Formula	System	Theory	Remark	Partial charge of the attacked germanium from Bader analysis [e]	Bader charge q(O) of the leaving atom [e]	AIM charge on the attacking hydrogen atom from the reactant molecule [e]	Transferred-H Bader charge [e]
amorphous GeO2	reaction Ge-O + H2 → Ge-H + H-O of one molecule with one Ge-O bond, at one 1.77 Å bond picked for a low transition state, with the attacked Ge bonded to 4 O, and the leaving O to 2 Ge at an angle of 116° to the bond, with the molecule beside it, before it reacts	r2SCAN+rVV10	a learned potential made the glass	2.47	-1.22	0.02	-0.01